* MnTiF6 in P-1: HSEsol calculated band gap 3.81 eV
* Co4Ga3Pb in P4/mmm, lattice fixed to that of Co4Ga3Ge: PBEsol density of states within about 0.2 eV of the Fermi level 0.625 states/eV per atom, spin polarisation near the Fermi level 4.47 %, largest spin moment on one atom 0.442 μB, magnetocrystalline anisotropy (positive for an easy axis) -0.019 meV/atom, magnetocrystalline anisotropy per volume (positive for an easy axis) -0.257 MJ/m³, orbital moment of the most magnetic element 0.020 μB
* VPO5 in P42/mbc, +1% uniaxial strain along [001]: PET-MAD-S 1.6 (machine-learned potential) energy relative to the unstrained cell 0.691 meV/atom, uniaxial stress, positive in tension 1.698 GPa
* Mg2SnS4 in I-42m, +3.6% (100) biaxial strain: PBEsol energy relative to the unstrained cell 6.146 meV/atom, mean in-plane stress, positive in tension 1.068 GPa
* Cu5AuSn2 in Amm2, -2.25% (001) biaxial strain: PBEsol density of states within about 0.2 eV of the Fermi level 0.253 states/eV per atom, energy relative to the unstrained cell 6.989 meV/atom, mean in-plane stress, positive in tension -3.358 GPa
* Cd2Ru3O8 in C2/m: LDA (remark: doubtful: it includes the strain energy of another functional's geometry) energy of formation -1.29 eV/atom
* LiTiRhGe in F-43m: r²SCAN (remark: without LO-TO splitting) top optical phonon 439 cm-1
* BaOsGeO6 in P312, shear strain of +2.4% between the [1-100] and [11-20] directions: PBEsol energy relative to the unstrained cell 1.270 meV/atom, shear stress 1.190 GPa